Simulation summary

Within PBEsol, the (010) surface of Sr6SeTe5 (space group C2/m) (6.9 Å film) is found to have a VBM depth below vacuum of 3.90 eV.
Within r2SCAN+rVV10, the (100) surface of BaSnNb2O8 (space group C2/m) (4.5 Å film) is found to have a VBM depth below vacuum of 6.15 eV.
In experiments on ZnTe (F-43m), the ionisation energy is 5.79 eV. the ZnTe (100) surface (space group Pmmn, #59) (8.6 Å film) was studied in HSE06, where its VBM depth below vacuum equals 5.93 eV.
Measurements on AlAs (F-43m) find an ionisation energy of 6 eV. The (110) surface of zinc-blende AlAs (space group F-43m) (10.0 Å film) was studied in r2SCAN, where its VBM depth below vacuum equals 5.62 eV.
Within r2SCAN+D3(BJ), a freestanding sheet of Hf3Ti2Se10 (space group C2/m, #12) (1 layer) is found to have a VBM depth below vacuum of 5.64 eV.
Within PBEsol, the BaMgS2 (100) surface (space group Pnma, #62) (7.1 Å film) is found to have a VBM depth below vacuum of 5.14 eV.
The (100) surface of HfSi2C3 (space group Imm2) (4.8 Å film) was studied in HISS, where its VBM depth below vacuum equals 4.83 eV.
Within HSE12s, a freestanding sheet of SbSe2 (space group C2/m, #12) (1 layer) is found to have a VBM depth below vacuum of 5.54 eV.
Within HLE17, the SrCa2O3 (10-10) surface (space group P-3m1, #164) (9.0 Å film) is found to have a VBM depth below vacuum of 3.69 eV.
A sheet of Sn2PtSe6 (space group C2/m) (2 layers) was studied in HISS+SOC (remark: doubtful: this k-mesh is coarse for a metal), where its VBM depth below vacuum equals 6.44 eV.
Within HSE03, a freestanding sheet of HgGaTeI (remark: doubtful) is found to have a VBM depth below vacuum of 5.90 eV.
Within r2SCAN, the Rb2H2Te (010) surface (space group C2/c, #15) (8.9 Å film) is found to have a VBM depth below vacuum of 3.69 eV.
the TiVO4 (110) surface (space group C2221, #20) (4.6 Å film) was studied in WC, where its VBM depth below vacuum equals 5.42 eV.
Within vdW-DF2, the Ca2CdBi2 (100) surface (space group Cmc21, #36) (9.5 Å film) is found to have a VBM depth below vacuum of 4.23 eV.
Within HSE06, the KAsF6 (001) surface (space group C2/m, #12) (12.6 Å film) is found to have a VBM depth below vacuum of 11.31 eV.
A freestanding sheet of SrH2S2 (space group P-3m1, #164) (1 layer) was studied in r2SCAN+D4, where its VBM depth below vacuum equals 5.53 eV.
the Cu2GeSTe2 (100) surface (space group Imm2, #44) (4.2 Å film) was studied in r2SCAN+SOC, where its VBM depth below vacuum equals 4.85 eV.
the MgZn3S3Se (11-20) surface (space group P3m1, #156) (9.7 Å film) was studied in r2SCAN, where its VBM depth below vacuum equals 6.14 eV.
Within HSE06, the Zn2NI (001) surface (space group Pnma, #62) (11.8 Å film) is found to have a VBM depth below vacuum of 6.70 eV.
Within PBEsol, the (11-20) surface of InAl3N4 (space group R3m) (4.8 Å film) is found to have a VBM depth below vacuum of 5.08 eV.
The (110) surface of Ga2AlN3 (space group C2221) (12.7 Å film) was studied in PBEsol, where its VBM depth below vacuum equals 5.81 eV.
Within HLE17, a freestanding sheet of TiS2I2 (space group P-1, #2) (2 layers) is found to have a VBM depth below vacuum of 7.30 eV.
Within HSE12s, the LaSeO3F (010) surface (space group P21/m, #11) (3.7 Å film) is found to have a VBM depth below vacuum of 7.03 eV.
the BeZn4S3Te2 (11-20) surface (space group R3m, #160) (3.9 Å film) was studied in HSE06, where its VBM depth below vacuum equals 6.41 eV.